Formula, Symmetry, Functional, Result
Ca2NNbO3, Cmc21, DFT-r2SCAN, nearest neighbours (Nb–N) 1.85 Å; nearest neighbours (Nb–O) 1.99 Å; nearest neighbours (Ca–O) 2.25 Å
K2MgSe6Zr2, C2/m, r2SCAN+rVV10, nearest neighbours (Zr–Se) 2.70 Å; nearest neighbours (Mg–Se) 2.74 Å; nearest neighbours (K–Se) 3.24 Å
LiGdPo2, R-3m, r2SCAN+rVV10, nearest neighbours (Li–Po) 3.10 Å; nearest neighbours (Gd–Po) 3.18 Å
In4Pd3Rh, P4/mmm, DFT-r2SCAN, nearest neighbours (Rh–In) 2.79 Å; nearest neighbours (Pd–In) 2.82 Å
La2Ag2Ga3, C2/m, DFT-r2SCAN, nearest neighbours (Ga–Ga) 2.55 Å; nearest neighbours (Ag–Ga) 2.70 Å; nearest neighbours (La–Ga) 3.21 Å
BrClCu2, I-42d, DFT-r2SCAN, nearest neighbours (Cu–Cl) 2.32 Å; nearest neighbours (Cu–Br) 2.46 Å
Ag2Cs3F9Sc, P-3m1, DFT-r2SCAN, nearest neighbours (Sc–F) 2.03 Å; nearest neighbours (Ag–F) 2.25 Å; nearest neighbours (Cs–F) 3.07 Å
B4MoSc, Immm, DFT-r2SCAN, nearest neighbours (B–B) 1.74 Å; nearest neighbours (Sc–B) 2.43 Å; nearest neighbours (Mo–B) 2.44 Å
CdF5Pu, C2/c, DFT-r2SCAN, nearest neighbours (Cd–F) 2.17 Å; nearest neighbours (Pu–F) 2.23 Å
Br2F10Si, P21/c, r2SCAN+rVV10, nearest neighbours (Si–F) 1.64 Å; nearest neighbours (Br–F) 1.75 Å
Mo2VW, P4/mmm, DFT-r2SCAN, nearest neighbours (V–Mo) 2.70 Å; nearest neighbours (W–Mo) 2.70 Å
MgPt5Sb, P4/mmm, DFT-r2SCAN, nearest neighbours (Pt–Sb) 2.69 Å; nearest neighbours (Mg–Pt) 2.79 Å; nearest neighbours (Pt–Pt) 2.79 Å
Ag14AuTe, Amm2, DFT-r2SCAN, nearest neighbours (Ag–Ag) 2.86 Å; nearest neighbours (Ag–Au) 2.93 Å; nearest neighbours (Ag–Te) 2.93 Å
Ag5CdCl12, P-1, r2SCAN+rVV10, nearest neighbours (Ag–Cl) 2.45 Å; nearest neighbours (Cd–Cl) 2.57 Å
Mg2PdPt, I4/mmm, DFT-r2SCAN, nearest neighbours (Mg–Pd) 2.73 Å; nearest neighbours (Mg–Pt) 2.73 Å
CaGa5Ni, P4/mmm, DFT-r2SCAN, nearest neighbours (Ni–Ga) 2.48 Å; nearest neighbours (Ga–Ga) 2.60 Å; nearest neighbours (Ca–Ga) 2.96 Å
Sc2MgPd2, P4/mbm, DFT-r2SCAN, nearest neighbours (Sc–Pd) 2.74 Å; nearest neighbours (Mg–Pd) 2.92 Å
Au3PdSr2, Pmm2, DFT-r2SCAN, nearest neighbours (Pd–Au) 2.66 Å; nearest neighbours (Au–Au) 2.73 Å; nearest neighbours (Sr–Au) 3.28 Å; nearest neighbours (Sr–Pd) 3.29 Å
Cs2BaUSe4, P2/m, r2SCAN+rVV10, nearest neighbours (U–Se) 2.80 Å; nearest neighbours (Ba–Se) 3.21 Å; nearest neighbours (Cs–Se) 3.52 Å
AlLa4, C2/m, DFT-r2SCAN, nearest neighbours (La–La) 2.99 Å; nearest neighbours (La–Al) 3.19 Å
C10H6N2O4S, P-1, r2SCAN+rVV10, nearest neighbours (H–N) 1.03 Å; nearest neighbours (C–H) 1.08 Å; nearest neighbours (C–O) 1.21 Å; nearest neighbours (O–N) 1.22 Å; nearest neighbours (C–C) 1.35 Å; nearest neighbours (C–S) 1.74 Å
Fe3Pt4V, Pmma, DFT-r2SCAN, nearest neighbours (Fe–Pt) 2.66 Å; nearest neighbours (V–Pt) 2.68 Å
AgCe2Cs3S6, C2/m, r2SCAN+rVV10, nearest neighbours (Ce–S) 2.73 Å; nearest neighbours (Ag–S) 2.81 Å; nearest neighbours (Cs–S) 3.42 Å
PuB4O8, C2/c, DFT-r2SCAN, nearest neighbours (B–O) 1.44 Å; nearest neighbours (Pu–O) 2.28 Å